Calculated properties

| formula | symmetry | functional | plasma frequency ωp of the free electrons [eV] |
|---|---|---|---|
| cubic Cu3Ge4Li8Zn | P-43m | r²SCAN+rVV10, from the optical spectrum | 5.92 |